Simulation summary

HSE run on defect complex of C_O and H near the interface of amorphous SiO2 on amorphous InGaZnO4, 6.4 Å into the amorphous InGaZnO4 from interface 2 (remark: one site in one model; the glass itself may hold the carrier; includes a wider rearrangement of the stack; an unsure charge correction; its depth differs with its charge; this method missed its lab check) finished: transition level above valence band of amorphous InGaZnO4 (+7/+5) = 2.23 eV